Calculated properties

According to HSE06 hybrid DFT, Ni on Si's site in 4H-SiC (P63mc) (4H polytype, charge -2, spin 1, on the hexagonal site of Si, about C3v symmetry, nucleus: Si with 4 C at 1.83 to 1.91 Å, 3.06 Å from the atom with the most spin, mean of 6 alike) has a spin density integrated over the atom's Voronoi cell of 0.011 electrons and a N_d↑ − N_d↓ in the atom's PAW sphere of 0.005 electrons.

At the HSE06 hybrid DFT level, the As self-interstitial in gallium monoarsenide (charge 0, spin 1/2, about Cs symmetry, nucleus: As with 4 Ga at 2.43 to 2.48 Å, 4.63 Å from the atom with the most spin, mean of 2 alike) shows a spin density integrated over the atom's Voronoi cell of 0.035 electrons, a PAW-sphere s spin population of the atom of 0.005 electrons and a N_p↑ − N_p↓ in the atom's PAW sphere of 0.017 electrons.

According to PBEsol on HSE06 geometries, Ag at a substitutional site next to a H interstitial defect in elemental silicon (charge -1, spin 1/2, about Cs symmetry, nucleus: Si with 3 Si at 2.31 to 2.32 Å and 1 Ag at 2.36 Å, 4.08 Å from the atom with the most spin) (remark: not fully relaxed) has a spin density integrated over the atom's Voronoi cell of 0.013 electrons.

According to DD-PBE0 on HSE06 geometries, Hf on the Si site next to a H interstitial defect in alpha-quartz silicon(IV) oxide (P3221, No. 154) (charge 0, spin 1/2, about C1 symmetry, nucleus: Si with 4 O at 1.60 to 1.62 Å, 3.7 Å from the atom with the most spin) (remark: this charge is never the stable one) has a spin density integrated over the atom's Voronoi cell of 0.003 electrons.

According to DD-PBE0 on HSE06 geometries, Co on the Hf site in monoclinic hafnium(IV) oxide (P21/c, No. 14) (charge -2, spin 3/2, about C1 symmetry, nucleus: Co with 6 O at 2.06 to 2.29 Å, part of the defect and with the most spin) has a spin density integrated over the atom's Voronoi cell of 2.754 electrons.

According to r²SCAN on HSE06 geometries, a Fe interstitial defect in beta-trisilicon tetranitride (charge +2, spin 2, about Ci symmetry, nucleus: Si with 4 N at 1.70 to 1.77 Å, 2.84 Å from the atom with the most spin, mean of 2 alike) has a spin density integrated over the atom's Voronoi cell of 0.000 electrons.

At the DD-PBE0 on HSE06 geometries level, Cu on the Si site in zinc-blende SiGe (F-43m, No. 216) (an ordered alloy, charge -2, spin 1/2, about Cs symmetry, nucleus: Ge with 1 Cu at 2.36 Å and 3 Si at 2.38 to 2.41 Å, with the most spin) shows a spin density integrated over the atom's Voronoi cell of 0.168 electrons.